DFT results

near-interfacial O_i defect in an a-HfO2/a-In2O3 stack, 2.9 Å into the amorphous In2O3 from interface 2, bonded to 1 Hf + 2 In at charge +1, bonded to 4 In at charge -2
functional: HSE06 hybrid DFT
remark: one site in one model; one charge is only metastable; the glass itself may hold the carrier; the defect moves or rebonds away from this site; its depth differs with its charge; this method missed its lab check
(0/-1) charge transition level above the a-In2O3 VBM: 2.76 eV
Ec − E(0/-1), amorphous In2O3: -0.72 eV
(0/-1) charge transition level above the a-HfO2 VBM: 2.78 eV
Ec − E(0/-1), amorphous HfO2: 2.78 eV